Calculated properties

Within r2SCAN+rVV10, a surface Zr atom (bonded to 6 O, and to N of the adsorbate; 1.1 Å below the adsorbate-free surface's top heavy atom; one of 4 alike) beside the adsorbed product of the step Hf(NMe2)3* → Hf(NMe2)2* + NMe2* (earlier: Hf(NMe2)4 dissociates at its bond to NMe2) on bare monoclinic ZrO2(-111) (coverage 0.75 per nm²) (remark: the product may have lower forms) is found to have a distance from Zr to its nearest bonded O neighbour of 2.08 angstrom, a maximum Zr–O bond length of 2.51 angstrom and a Zr–N bond length to the adsorbate of 2.13 angstrom.